DFT results

Task: estimate the r2SCAN+rVV10 result for Al5PSb4 (R3m) (+1.5% biaxial strain in the (0001) plane, other dimensions held).
Answer: mean electron effective mass 0.17 m_e